Rb4RuO4 [C2/m] / r2SCAN shifted to the HSE06 gap / n(589 nm) at 33° from the a axis 1.85 / 589 nm refractive index along an indicatrix axis inclined at 22° to b 2.17 / refractive index at 589 nm at 54° to the c axis 2.23
C$_6$H$_7$IO$_3$ [P2$_1$, monoclinic] / r2SCAN+rVV10 shifted to the HSE06 gap / n$_b$(589 nm) 1.67 / n(589 nm) nearly ⊥ bc 1.75 / refractive index at 589 nm at 7° to the c axis 2.19
Ba4Sb2O [P21/m] / r2SCAN+rVV10 shifted to the HSE06 gap / refractive index at 589 nm at 19° to the c axis 3.51 / n$_b$(589 nm) 3.61 / n(589 nm) at 40° from the a axis 3.97
AlAuTe$_2$ [Pccm, orthorhombic] / r2SCAN+rVV10 shifted to the HSE06 gap / refractive index along the a axis at 589 nm 2.90 / n$_b$(589 nm) 3.31 / RI at 589 nm (along c) 3.35